Simulation summary

HSE run on Si on C's site near the interface of nitrided SiO2 on the polar faces of 4H-SiC, 0.7 Å into the 4H-SiC from interface 1, the Si face, (0001), of 4H-SiC against nitrided SiO2, at a site bonded to 4 Si (remark: one site in one model; includes a wider rearrangement of the stack; this method missed its lab check) finished: (+2/+1) charge transition level above the VBM of 4H-SiC = 0.02 eV, +2/+1 ionization level below the CBM of 4H-SiC = 3.11 eV, ε(+2/+1) − E_VBM, a-SiO2 = 2.57 eV, trap depth below the conduction band of amorphous SiO2, +2/+1 transition = 4.90 eV, (+1/0) charge transition level above the VBM of 4H-SiC = 1.35 eV, +1/0 ionization level below the CBM of 4H-SiC = 1.79 eV